Computed values

r2SCAN+rVV10 run on α-cristobalite SiO2(101) with 4.9 Si-CH3 per nm², surface O atom (bonded to 2 Si; 1.7 Å below the surface's top heavy atom; one of 4 alike) finished: shortest bond length O-Si = 1.61 Å, longest bond length O-Si = 1.62 Å